Relaxed structures from a DFT study of ZnEt2 adsorbed on diamond(111), with one H on each top C atom

They can include metastable forms and reference structures, such as a clean host or a free molecule. Learned potentials proposed many of the starting structures, and made any amorphous part.

A slab (C100H42Zn), relaxed in r2SCAN+rVV10 with the first 48 atoms held:
143
Lattice="10.0616 0 0 -5.0308 8.7136 0 0 0 31" pbc="T T F"
H 1.258 0.726 5
H 3.773 0.726 5
H 6.288 0.726 5
H 8.804 0.726 5
H 0 2.905 5
H 2.515 2.905 5
H 5.031 2.905 5
H 7.546 2.905 5
H -1.258 5.083 5
H 1.258 5.083 5
H 3.773 5.083 5
H 6.288 5.083 5
H -2.515 7.261 5
H 0 7.261 5
H 2.515 7.261 5
H 5.031 7.261 5
C 1.258 0.726 6.101
C 3.773 0.726 6.101
C 6.288 0.726 6.101
C 8.804 0.726 6.101
C 0 2.905 6.101
C 2.515 2.905 6.101
C 5.031 2.905 6.101
C 7.546 2.905 6.101
C -1.258 5.083 6.101
C 1.258 5.083 6.101
C 3.773 5.083 6.101
C 6.288 5.083 6.101
C -2.515 7.261 6.101
C 0 7.261 6.101
C 2.515 7.261 6.101
C 5.031 7.261 6.101
C 0 0 6.615
C 2.515 0 6.615
C 5.031 0 6.615
C 7.546 0 6.615
C -1.258 2.178 6.615
C 1.258 2.178 6.615
C 3.773 2.178 6.615
C 6.288 2.178 6.615
C -2.515 4.357 6.615
C 0 4.357 6.615
C 2.515 4.357 6.615
C 5.031 4.357 6.615
C -3.773 6.535 6.615
C -1.258 6.535 6.615
C 1.258 6.535 6.615
C 3.773 6.535 6.615
C 0 0 8.155
C 2.515 0 8.155
C 5.031 0 8.155
C 7.546 0 8.155
C -1.258 2.178 8.155
C 1.258 2.178 8.155
C 3.773 2.178 8.155
C 6.288 2.178 8.156
C -2.515 4.357 8.155
C 0 4.357 8.155
C 2.515 4.357 8.156
C 5.031 4.357 8.156
C -3.773 6.535 8.155
C -1.258 6.535 8.155
C 1.258 6.535 8.156
C 3.773 6.535 8.156
C 0 1.452 8.668
C 2.516 1.452 8.667
C 5.031 1.452 8.668
C 7.546 1.452 8.668
C -1.258 3.631 8.668
C 1.258 3.631 8.668
C 3.773 3.631 8.668
C 6.288 3.631 8.668
C -2.515 5.809 8.668
C 0 5.809 8.668
C 2.515 5.809 8.668
C 5.031 5.809 8.668
C -3.773 7.987 8.666
C -1.258 7.987 8.667
C 1.258 7.987 8.668
C 3.773 7.987 8.668
C 0 1.452 10.215
C 2.515 1.452 10.214
C 5.031 1.452 10.216
C 7.546 1.452 10.215
C -1.258 3.631 10.215
C 1.257 3.631 10.216
C 3.773 3.63 10.217
C 6.289 3.63 10.216
C -2.516 5.809 10.215
C 0 5.809 10.215
C 2.515 5.809 10.216
C 5.031 5.809 10.216
C -3.773 7.987 10.212
C -1.258 7.987 10.214
C 1.258 7.987 10.215
C 3.773 7.987 10.216
C 1.258 0.725 10.699
C 3.772 0.726 10.701
C 6.289 0.726 10.703
C 8.804 0.727 10.703
C 0 2.905 10.703
C 2.515 2.904 10.703
C 5.031 2.904 10.704
C 7.546 2.904 10.703
C -1.258 5.083 10.702
C 1.258 5.083 10.703
C 3.773 5.083 10.703
C 6.289 5.083 10.703
C -2.517 7.261 10.699
C 0 7.261 10.703
C 2.515 7.261 10.703
C 5.032 7.261 10.701
H 1.26 0.722 11.803
H 3.769 0.724 11.807
H 6.292 0.725 11.807
H 8.802 0.729 11.806
H -0.001 2.907 11.807
H 2.514 2.902 11.808
H 5.031 2.904 11.808
H 7.547 2.903 11.808
H -1.258 5.081 11.807
H 1.257 5.083 11.808
H 3.773 5.084 11.808
H 6.289 5.084 11.808
H -2.519 7.263 11.803
H 0.001 7.261 11.806
H 2.511 7.261 11.807
H 5.037 7.262 11.806
H 0.215 1.423 13.735
H -1.417 6.783 13.724
H 4.944 0.254 13.777
H 3.943 7.928 13.751
Zn -3.114 8.457 14.513
H 8.137 0.48 14.639
C 0.255 0.733 14.585
C -1.457 7.458 14.586
C -0.18 8.307 14.643
C 4.017 8.585 14.623
H 0.723 7.688 14.666
H 4.875 0.23 15.531
H 0.292 1.371 15.476
H -1.504 6.805 15.465
H 3.989 7.943 15.507

A slab (C100H42Zn), relaxed in r2SCAN+rVV10 with the first 48 atoms held:
143
Lattice="10.0616 0 0 -5.0308 8.7136 0 0 0 31" pbc="T T F"
H 1.258 0.726 5
H 3.773 0.726 5
H 6.288 0.726 5
H 8.804 0.726 5
H 0 2.905 5
H 2.515 2.905 5
H 5.031 2.905 5
H 7.546 2.905 5
H -1.258 5.083 5
H 1.258 5.083 5
H 3.773 5.083 5
H 6.288 5.083 5
H -2.515 7.261 5
H 0 7.261 5
H 2.515 7.261 5
H 5.031 7.261 5
C 1.258 0.726 6.101
C 3.773 0.726 6.101
C 6.288 0.726 6.101
C 8.804 0.726 6.101
C 0 2.905 6.101
C 2.515 2.905 6.101
C 5.031 2.905 6.101
C 7.546 2.905 6.101
C -1.258 5.083 6.101
C 1.258 5.083 6.101
C 3.773 5.083 6.101
C 6.288 5.083 6.101
C -2.515 7.261 6.101
C 0 7.261 6.101
C 2.515 7.261 6.101
C 5.031 7.261 6.101
C 0 0 6.615
C 2.515 0 6.615
C 5.031 0 6.615
C 7.546 0 6.615
C -1.258 2.178 6.615
C 1.258 2.178 6.615
C 3.773 2.178 6.615
C 6.288 2.178 6.615
C -2.515 4.357 6.615
C 0 4.357 6.615
C 2.515 4.357 6.615
C 5.031 4.357 6.615
C -3.773 6.535 6.615
C -1.258 6.535 6.615
C 1.258 6.535 6.615
C 3.773 6.535 6.615
C 0 0 8.156
C 2.515 0 8.155
C 5.031 0 8.155
C 7.546 0 8.155
C -1.258 2.178 8.155
C 1.258 2.178 8.155
C 3.773 2.178 8.155
C 6.288 2.178 8.155
C -2.515 4.357 8.155
C 0 4.357 8.155
C 2.515 4.357 8.156
C 5.031 4.357 8.155
C -3.773 6.535 8.156
C -1.258 6.535 8.155
C 1.258 6.535 8.155
C 3.773 6.535 8.155
C 0 1.452 8.668
C 2.515 1.452 8.668
C 5.031 1.452 8.667
C 7.546 1.452 8.668
C -1.258 3.631 8.668
C 1.258 3.63 8.668
C 3.773 3.631 8.668
C 6.288 3.631 8.668
C -2.515 5.809 8.668
C 0 5.809 8.668
C 2.515 5.809 8.668
C 5.031 5.809 8.668
C -3.773 7.987 8.668
C -1.258 7.987 8.668
C 1.258 7.987 8.667
C 3.773 7.987 8.668
C 0 1.452 10.216
C 2.515 1.452 10.216
C 5.03 1.452 10.214
C 7.546 1.453 10.215
C -1.258 3.631 10.215
C 1.257 3.63 10.215
C 3.773 3.631 10.215
C 6.288 3.631 10.215
C -2.515 5.809 10.215
C 0 5.809 10.215
C 2.515 5.809 10.216
C 5.031 5.809 10.216
C -3.773 7.987 10.216
C -1.258 7.987 10.215
C 1.257 7.987 10.214
C 3.773 7.987 10.216
C 1.258 0.726 10.703
C 3.773 0.726 10.702
C 6.288 0.726 10.699
C 8.804 0.726 10.702
C 0 2.905 10.703
C 2.515 2.904 10.703
C 5.031 2.904 10.701
C 7.546 2.905 10.702
C -1.258 5.083 10.703
C 1.258 5.082 10.702
C 3.773 5.083 10.703
C 6.289 5.083 10.703
C -2.515 7.261 10.703
C 0 7.261 10.701
C 2.515 7.261 10.702
C 5.031 7.261 10.703
H 1.258 0.726 11.808
H 3.774 0.728 11.806
H 6.288 0.727 11.806
H 8.805 0.725 11.806
H -0.002 2.906 11.808
H 2.515 2.905 11.807
H 5.029 2.901 11.806
H 7.546 2.908 11.805
H -1.258 5.083 11.808
H 1.257 5.079 11.805
H 3.774 5.082 11.808
H 6.29 5.085 11.806
H -2.515 7.259 11.807
H 0.001 7.262 11.803
H 2.514 7.263 11.808
H 5.031 7.261 11.807
H 6.084 3.587 13.712
H -1.055 7.947 13.72
H 7.971 1.849 13.757
H 0.887 6.264 13.756
Zn 5.954 0.565 14.52
C 7.277 1.975 14.595
C 6.701 3.396 14.594
H 7.487 4.159 14.603
H -0.529 5.661 14.605
C 0.235 6.447 14.614
C -0.381 7.851 14.578
H 7.879 1.82 15.498
H 6.069 3.577 15.467
H 0.841 6.294 15.51
H -1.011 8.002 15.463

A slab (C100H42Zn), relaxed in r2SCAN+rVV10 with the first 48 atoms held:
143
Lattice="10.0616 0 0 -5.0308 8.7136 0 0 0 31" pbc="T T F"
H 1.258 0.726 5
H 3.773 0.726 5
H 6.288 0.726 5
H 8.804 0.726 5
H 0 2.905 5
H 2.515 2.905 5
H 5.031 2.905 5
H 7.546 2.905 5
H -1.258 5.083 5
H 1.258 5.083 5
H 3.773 5.083 5
H 6.288 5.083 5
H -2.515 7.261 5
H 0 7.261 5
H 2.515 7.261 5
H 5.031 7.261 5
C 1.258 0.726 6.101
C 3.773 0.726 6.101
C 6.288 0.726 6.101
C 8.804 0.726 6.101
C 0 2.905 6.101
C 2.515 2.905 6.101
C 5.031 2.905 6.101
C 7.546 2.905 6.101
C -1.258 5.083 6.101
C 1.258 5.083 6.101
C 3.773 5.083 6.101
C 6.288 5.083 6.101
C -2.515 7.261 6.101
C 0 7.261 6.101
C 2.515 7.261 6.101
C 5.031 7.261 6.101
C 0 0 6.615
C 2.515 0 6.615
C 5.031 0 6.615
C 7.546 0 6.615
C -1.258 2.178 6.615
C 1.258 2.178 6.615
C 3.773 2.178 6.615
C 6.288 2.178 6.615
C -2.515 4.357 6.615
C 0 4.357 6.615
C 2.515 4.357 6.615
C 5.031 4.357 6.615
C -3.773 6.535 6.615
C -1.258 6.535 6.615
C 1.258 6.535 6.615
C 3.773 6.535 6.615
C 0 0 8.155
C 2.515 0 8.156
C 5.031 0 8.155
C 7.546 0 8.156
C -1.258 2.178 8.155
C 1.258 2.178 8.155
C 3.773 2.178 8.155
C 6.288 2.178 8.155
C -2.515 4.357 8.155
C 0 4.357 8.155
C 2.515 4.357 8.155
C 5.031 4.357 8.155
C -3.773 6.535 8.155
C -1.258 6.535 8.156
C 1.258 6.535 8.155
C 3.773 6.535 8.156
C 0 1.452 8.668
C 2.516 1.452 8.668
C 5.031 1.452 8.668
C 7.546 1.452 8.667
C -1.258 3.631 8.667
C 1.258 3.631 8.668
C 3.773 3.631 8.668
C 6.289 3.631 8.667
C -2.515 5.809 8.668
C 0 5.809 8.668
C 2.515 5.809 8.668
C 5.031 5.809 8.668
C -3.773 7.987 8.668
C -1.258 7.987 8.668
C 1.258 7.987 8.668
C 3.773 7.987 8.668
C 0 1.452 10.215
C 2.516 1.452 10.215
C 5.031 1.452 10.215
C 7.546 1.452 10.215
C -1.257 3.631 10.215
C 1.258 3.63 10.215
C 3.773 3.631 10.214
C 6.288 3.631 10.215
C -2.515 5.809 10.215
C 0 5.809 10.216
C 2.515 5.809 10.215
C 5.031 5.809 10.216
C -3.773 7.987 10.215
C -1.258 7.987 10.216
C 1.258 7.987 10.216
C 3.773 7.987 10.216
C 1.258 0.726 10.702
C 3.773 0.726 10.703
C 6.289 0.726 10.702
C 8.804 0.726 10.702
C 0.001 2.904 10.702
C 2.515 2.904 10.703
C 5.031 2.905 10.702
C 7.546 2.904 10.699
C -1.258 5.083 10.702
C 1.258 5.082 10.703
C 3.772 5.083 10.702
C 6.289 5.083 10.702
C -2.515 7.261 10.703
C 0 7.261 10.703
C 2.515 7.261 10.703
C 5.031 7.261 10.703
H 1.261 0.726 11.805
H 3.773 0.728 11.808
H 6.29 0.726 11.806
H 8.802 0.727 11.807
H 0.002 2.903 11.803
H 2.515 2.905 11.808
H 5.03 2.906 11.804
H 7.546 2.904 11.807
H -1.259 5.083 11.807
H 1.258 5.081 11.808
H 3.769 5.082 11.806
H 6.291 5.082 11.807
H -2.516 7.261 11.807
H 0 7.261 11.808
H 2.515 7.261 11.807
H 5.031 7.262 11.808
H 0.112 1.43 13.72
H 4.926 4.377 13.724
H 5.41 1.854 13.773
H -0.354 3.959 13.755
Zn 7.559 2.913 14.534
C 0.291 2.063 14.593
H 1.355 2.324 14.583
C 5.668 2.514 14.608
C -0.609 3.305 14.596
H 3.698 3.483 14.609
C 4.761 3.751 14.605
H 0.122 1.44 15.475
H 5.484 1.923 15.514
H -0.417 3.9 15.497
H 4.935 4.383 15.479
